## zinc-blende InP in F-43m, C on P's site next to S on P's site, charge 0, atom: S with 4 In at 2.63 to 2.75 Å, part of the defect
HSE06 ΔSCF on r2SCAN geometries results
remark: such values missed their lab check, which had only other elements; one k-point can split like atoms by about 0.3 eV
S 2p core-level binding energy shift relative to substitutional S on the P site in charge state +1: -0.34 eV

## an SnS-type monolayer of Sn2STe (Sn and S above, Sn and Te below), in a form with the polar displacement turned along the zigzag axis, on the polar form's lattice
r2SCAN+rVV10 results
remark: not checked against measurements; the gap closes away from the polar form, so it's sensitive to the k-mesh
total energy minus that of the polar form: 183.79 meV per 4-atom cell